Calculated properties

Formula & Case & Theory & Remark & Quadrupole coupling C_Q of ⁶⁷Zn [MHz] & Field-gradient asymmetry η \\
\hline
amorphous InGaZnO4 & Zn atom (neighbours O at 1.98, 1.99 and 2.00 Å; H at 1.60 Å; nearest metal Zn at 2.75 Å; 1.6 Å from the defect) at an O vacancy holding one H (charge -1; as H on metal; the missing O was bonded to 1 Ga and 3 Zn; nearest metals Zn at 1.8 Å, Zn at 1.9 Å, Zn at 2.0 Å, Ga at 3.0 Å and In at 3.3 Å) & r2SCAN & such values missed their lab check; a learned potential made the glass; it may ionize in a larger cell; metals trap two of the electrons, and in HSE06 such forms are almost never as stable as charge +1 & -18.8 & 0.39 \\